MACE-MPA-0+D3(BJ) (machine-learned potential) predicts that CuAu-ordered AISe has a wavenumber of the lowest-lying optical phonon at the Brillouin zone centre (negative if imaginary) of 22.92 cm⁻¹.
PBE+D3(BJ) predicts that indium(II) sulfide [P6_3/mmc] (P63/mmc before relaxation) has a formation energy of -0.60 eV/atom. Experimentally, InS (Pnnm) has a formation enthalpy of -138.1 kJ/mol (298.15 K).
PBEsol gives Ge3Si3N8 [R3] ((0001) in-plane biaxial strain of -4.5%) a strain energy per atom of 71.97 meV per atom and an average in-plane normal stress (+ tensile, − compressive) of -25.20 GPa.
MACE-MPA-0+D3(BJ) (machine-learned potential) gives Ti3AlN [Pm-3m] (+3% uniaxial strain along [110]) a strain energy per atom of 8.937 meV per atom and a tension-positive uniaxial stress of 6.870 GPa.
PBE predicts that tetragonal rutile tin(IV) oxide has an average electron effective mass of 0.16 m_e. Experimentally, SnO2 (P42/mnm) has an electron mass of 0.3 m_e (density-of-states).
HSE06@PBE predicts that GaAl5PSb4As [Pm] ((100) in-plane biaxial strain of +1.5%) has a calculated bandgap energy of 0.90 eV.
vdW-DF2 predicts that PbSnHfNbO6 [F-43m] has a D(E) averaged from about 0.2 eV below to about 0.2 eV above E_F of 0.419 states/eV per atom.
PBE+U gives brownmillerite Ca2CoAlO5 an average volume per atom of 12.1 Å³ per atom.
PBE+D3(BJ) gives Sn2S3Se [P3m1] (at 1 GPa) a wavenumber of the lowest-lying optical phonon at the Brillouin zone centre (negative if imaginary) of 34.30 cm⁻¹.
GFN1-xTB (tight binding) gives MoSi3C4 [P3m1] (remark: without LO-TO splitting) a highest optical phonon frequency at Γ of 750 cm⁻¹.
PET-OMat-S (machine-learned potential) gives YSc2AlN4 [P1] a formation energy of -1.60 eV/atom.
LDA gives In2AsSb [C222] an average volume per atom of 24.0 Å³ per atom.